Mo [Im-3m], V on Mo's site at the 1/2⟨111⟩ 71° mixed dislocation, Burgers vector 1/2⟨111⟩, line along ⟨111⟩, glide plane (110), one defect per 8.1 Å of line
functional: GGA-PBEsol
remark: the same calculation in r2SCAN missed its lab check in other metals
E_b to the dislocation, positive if attractive: 0.31 eV

Si [No. 227], Lomer edge dislocation with an Cl interstitial, Burgers vector 1/2⟨110⟩, line along ⟨110⟩, glide plane (001), core structure: 5/7 ring, one defect per 15.4 Å of line
functional: HSE06 on r2SCAN geometries
remark: the same calculation in r2SCAN missed its lab check; the crystal between the cell's cores is strongly sheared
binding energy to the dislocation (positive = attractive) at a Fermi level 0.23 eV above the VBM: 2.59 eV
binding energy to the dislocation (positive = attractive) at a Fermi level 0.93 eV above the VBM: 2.59 eV

SiC [No. 186], Na interstitial at the Si-core 90° basal Shockley partial dislocation, 4H polytype, Burgers vector 1/3⟨1-100⟩, line along ⟨11-20⟩, glide plane (0001), core structure: glide set, with the double-period reconstruction, one defect per 12.3 Å of line
functional: HSE06 on r2SCAN geometries
remark: the same calculation in r2SCAN missed its lab check in Si
binding energy to the dislocation (positive = attractive) at a Fermi level 0.6 eV above the VBM: 1.88 eV
binding energy to the dislocation (positive = attractive) at a Fermi level 2.91 eV above the VBM: 1.88 eV

GaAs [No. 216], As_Ga at the Ga core of the vacancy-type Frank partial dislocation, b = 1/3⟨111⟩, ξ = ⟨110⟩, SF plane (111), best core geometry from the search, supercell length 16.0 Å per defect along the line
functional: r²SCAN
remark: this method missed its lab check in Si
binding energy to the dislocation (positive = attractive) at a Fermi level 0.09 eV above the VBM: 1.38 eV
binding energy to the dislocation (positive = attractive) at a Fermi level 0.85 eV above the VBM: 2.63 eV

Cu [Fm-3m], interstitial O at the 1/2⟨110⟩ 60° dislocation, Burgers vector 1/2⟨110⟩, line along ⟨110⟩, glide plane (111), one defect per 7.6 Å of line
functional: GGA-PBEsol
remark: the same calculation in r2SCAN missed its lab check
E_b to the dislocation, positive if attractive: 0.62 eV

GaN [No. 186], Ga vacancy at the threading screw dislocation (TSD) with b = c, b = [0001], line direction [0001], lowest-energy core found, one defect every 10.4 Å along the line
functional: r²SCAN
remark: this method missed its lab check in Si
binding energy to the dislocation (positive = attractive) at a Fermi level 1.02 eV above the VBM: 6.47 eV
binding energy to the dislocation (positive = attractive) at a Fermi level 2.25 eV above the VBM: 4.41 eV

Ge [No. 227], P_Ge at the 90° Shockley partial, Burgers vector 1/6⟨112⟩, line along ⟨110⟩, glide plane (111), core structure: glide set, with the double-period reconstruction, one defect per 16.1 Å of line
functional: dielectric-dependent r2SCAN hybrid on r2SCAN geometries
remark: the same calculation in r2SCAN missed its lab check in Si; an electronic state is unsure
dislocation binding energy of the defect with charge +1, positive if attractive: 0.38 eV

W [No. 229], interstitial fluorine atom at the 1/2⟨111⟩ screw dislocation, slip vector 1/2⟨111⟩, line sense along ⟨111⟩, one defect per 8.2 Å of dislocation length
functional: GGA-PBEsol
remark: the same calculation in r2SCAN missed its lab check
E_b to the dislocation, positive if attractive: 1.57 eV